First-principles data

[HSE03] pentatantalum trisilicide [Fmmm], Mn_Si (10-fold site), 1 in every 12 substituted: N(E) within ~0.4 eV of E_F = 0.274 states/eV per atom, near-E_F spin polarization = -7.09 %, net spin magnetic moment per cell = 4.087 μB, largest atomic spin magnetic moment = 3.959 μB
[GGA-PBEsol] fluorite-type CoSi2 [Fm-3m]: N(E) within ~0.4 eV of E_F = 0.324 states/eV per atom, Hill shear modulus = 81.78 GPa, E_Hill = 215.3 GPa, elastic constant C11 = 274.1 GPa, elastic constant C12 = 156.6 GPa, elastic constant C44 = 102.0 GPa; vs expt.: Young's modulus 160 GPa, C11 225 GPa (single crystal, 298 K, ultrasonic), C12 138 GPa (single crystal, 298 K, ultrasonic), C44 84 GPa (single crystal, 298 K, ultrasonic)
[AM05] Hf4TiC2N3 [Immm]: N(E) within ~0.4 eV of E_F = 0.312 states/eV per atom
[N12] Rh2Sb [Pnma]: N(E) within ~0.4 eV of E_F = 0.687 states/eV per atom